Simulation summary

Crystal, Symmetry, Method, V/N [Å^3/atom]
ScIn2Al2N5, Cm, HSE06 hybrid DFT, 13.0